Calculated properties

With GGA-PBEsol, we obtain for hexagonal MoCoB (space group P-62m) a net spin moment of 0.06 μB/atom. With GGA-PBEsol, we obtain for rhombohedral Ge3Si3SeN7 (space group R3) (small pair separation) a lattice parameter a of 9.842 Å, a c lattice constant of 11.81 Å and a minimum Se–Se separation of 3.038 Å. Calculations on V_As[0] (next to 1 Ga and 3 In) in rhombohedral In2GaAlAs4 (space group R3m) (32-atom cell, μi = μi(pure element)) with r2SCAN meta-GGA (remark: doubtful) yield a formation energy E_f of 2.64 eV. Calculations on a neutral Co-on-Fe antisite in MnFeCo3Ni3 (space group R-3m) (32-atom cell, from the pure elements) with SevenNet-0 (machine-learned potential) yield a formation energy E_f of 0.28 eV. With PBE+D3(BJ), we obtain for a 2D slab of monoclinic NbMoS4 (space group Cm) (N = 2 layers) a work function of 6.03 eV. Calculations on a (001)-oriented slab of lead monoselenide (~9 Å thick) with WC yield an IP of 4.43 eV. Calculations on rhombohedral LaY (11-20) (space group R3m) (film 5.5 angstroms in thickness) with GGA-PBEsol (remark: doubtful: it includes the strain energy of another functional's geometry) yield a surface energy of 1.18 J m-2. Calculations on Si_Ga in orthorhombic GaAlNAs (space group Pmm2) (Si doping level: 25%) with GGA-PBE yield a N(E) within ~0.4 eV of EF of 0.146 states/eV per atom. With r²SCAN+D4, we obtain for trigonal Au3MgZn2 (space group P-3m1) a volume of 16.1 Å³/atom. With GGA-PBE, we obtain for Ge substituting for Si in Co3NiSi8 (space group Pm-3m) (1 in 16) an energy of substitution of 0.70 eV. With GGA-PBEsol, we obtain for the (001) surface of CaWO4 (space group I41/a) (5.8 Å film) an IP of 7.37 eV. Calculations on orthorhombic Nb2WMo2 (space group Fmm2) with GGA-PBE yield a volume of 16.7 Å³/atom. With r²SCAN+rVV10, we obtain for Ge_Fe (site 2 of 2) in triclinic SrFe2P4O14 (space group P-1) (1 of 4 replaced) (remark: not the ground state) a net magnetic moment of the simulation cell (spin only) of 14 μ_B and a highest spin moment of any atom of 3.962 μ_B. Calculations on zinc-blende gallium monophosphide (110) (film 7.8 angstroms in thickness) with GGA-PBE yield an electron affinity (EA) of 4.08 eV. In the lab, it shows an electron affinity of 3.45 eV (single crystal, (110) face, cleaved surface, approximate preliminary value, photoemission). Calculations on the (11-20) surface of KO3Br (space group R3m) (15.1 Å film) with GGA-PBE yield an average distance from each atom to its closest neighbor of 1.910 Å, a z_max − z_min of the slab's atomic positions of 13.93 Å and a minimum interatomic distance of 1.679 Å. With HSEsol, we obtain for tetragonal PbCdPF (space group P4/nmm) a calculated largest eigenvalue gap in the neighborhood of the Fermi level of 1.192 eV and a calculated energy gap between occupied and unoccupied states of 1.192 eV. With GGA-PBEsol, we obtain for Hf_Pb[0] in orthorhombic Pb2HfTiO6 (space group Amm2) (30-atom host supercell) (remark: doubtful: the moment doesn't fit the electron count, so bands are partly filled on this k-mesh) a calculated largest eigenvalue gap in the neighborhood of the Fermi level of 2.736 eV and a calculated energy gap between occupied and unoccupied states of 0.000 eV. Calculations on the (11-20) surface of InGa2AlSb4 (space group R3m) (4.4 Å film) with r2SCAN meta-GGA yield a surface energy of 0.43 J m-2. With optB88-vdW, we obtain for cubic yttrium hexaboride (space group Pm-3m) a N(E) within ~0.2 eV of EF of 0.123 states/eV per atom. With AM05, we obtain for Fe2Co3PtNi2 (space group Pmmm) (remark: doubtful: it includes the strain energy of another functional's geometry) a ΔEf of -0.07 eV per atom. Calculations on orthorhombic PdAuSn8 (space group C222) with GGA-PBEsol yield a N(E) within ~0.2 eV of EF of 0.386 states/eV per atom, a modulus of rigidity (Hill average) of 22.82 GPa, a Young's modulus (Voigt–Reuss–Hill average) of 61.31 GPa, a Poisson's ratio (Hill) of 0.343, an aggregate compressional wave velocity VP of 3.334 km s⁻¹ and a transverse sound velocity vt of the polycrystalline aggregate of 1.628 km s⁻¹. With GGA-PBE, we obtain for hexagonal VMoN2 (10-10) (space group P63/mmc) (film 9.7 angstroms in thickness) a N(E) within ~0.2 eV of EF of 0.582 states/eV per atom. Calculations on tetragonal In5As4Sb (space group I-4m2) with GGA-PBEsol yield a lowest optical-branch frequency at the BZ center (negative for an imaginary mode) of 33.22 cm⁻¹. With DFT-LDA, we obtain for zinc-blende SiGe (110) (film thickness: 7.9 Å, termination: H) an electron affinity (EA) of 3.34 eV. Calculations on A7 elemental antimony (0001) (film 11.1 angstroms in thickness) with PBE+D3(BJ) yield a surface energy of 0.44 J m-2. Calculations on the (11-20) surface of delafossite PdCoO2 (space group R-3m) (8.6 Å film) with GGA-PBE yield a N(E) within ~0.2 eV of EF of 0.536 states/eV per atom. With LAK, we obtain for V_Hf[0] in rhombohedral HfTi3N4 (space group R-3m) (32-atom host supercell) a N(E) within ~0.4 eV of EF of 0.346 states/eV per atom. With GGA-PBE, we obtain for chromium(III) vanadate-III (110) (film 13.9 angstroms in thickness) an electron affinity (EA) of 4.72 eV. With GGA-PBE, we obtain for As_P in B3 aluminum monophosphide (1 of 27 replaced) an energy of substitution of 0.36 eV. With PBEsol+D3, we obtain for rhombohedral lanthanum gallium oxide (11-20) (film 5.5 angstroms in thickness) a calculated lowest direct bandgap of 3.089 eV. Measurements on bulk LaGaO3 (orthorhombic perovskite, Pnma) find a band gap of 4.4 eV. Calculations on Sn substituting for As in InGaAsSb (space group R3m) (under +1.5% of biaxial strain in the (0001) plane (on the ordered crystal's own axes), 1 in 7) with DFT-LDA yield a lattice parameter a of 4.332 Å, a c lattice constant of 21.17 Å, a doped-site bond distance d_avg, averaged over the 4 nearest neighbours of 2.687 Å and a change in average atomic volume of 0.967 %. Calculations on V_Ga[0] (site 2 of 5) in trigonal InGa5N6 (space group P3m1) (36-atom host supercell) with r2SCAN meta-GGA yield an average outward displacement of the defect's nearest neighbors of 0.294 Å and a maximum host-atom displacement of 0.326 Å.